Computed values

Compound & System & Method & Remark & Result \\
\hline
isolated Mn adatom on monolayer MoS$_2$ under 3% biaxial tensile strain & - & transition-state theory on r²SCAN+rVV10 & this method missed its lab check on barriers; may depend on the cell and k-mesh; assumes that the spin changes freely along the path; functionals disagree on its spin & surface-diffusion hop rate per path, lowest-barrier direction, 25 °C 8.9e+07 s⁻¹; surface-diffusion hop rate per path, lowest-barrier direction, 100 °C 7.2e+08 s⁻¹; surface-diffusion hop rate per path, lowest-barrier direction, 250 °C 7.8e+09 s⁻¹; surface-diffusion hop rate per path, lowest-barrier direction, 400 °C 2.9e+10 s⁻¹ \\
single Si vacancy on WSi$_2$(103) (C11b structure, Si/W termination) & ideal bulk-truncated surface & PBEsol + transition-state theory with r²SCAN vibrations & the same calculation in r2SCAN missed its lab check on pure metals' adatoms; this ideal face wouldn't be stable in equilibrium & log10 of the in-plane defect diffusivity perpendicular to [010] in cm²/s at 300 °C -14.4 \\
bare Cu(100) & ordered monolayer of the alcohol C18H38O (R-OH → RO* + ½ H2, R = octadecyl), 4.51 molecules per nm², 2 per cell & rev-vdW-DF2 & this kind of calculation missed its lab check; such tilts were far too large & average inclination of the tails to the substrate normal 37 deg \\
aqueous-phase scission of the indium–nitrogen bond in InCl$_2$(H$_2$O)-NHIn(OH)$_2$(H$_2$O) (a molecular model for InN) by H$_3$PO$_4$ & 3 additional explicit H₂O, etchant at 1 mol L⁻¹, path starting with binding of the new group at the metal center & ωB97M-V/SMD//B3LYP-D4 & this method missed its lab check; includes the metal's uptake of water; the metal may hold too few waters; forms with a further bridge, which can be much lower, were left out & G$_{rel}$ of the product complex (25 °C, reference: infinitely separated reactants) -93.4 kJ/mol \\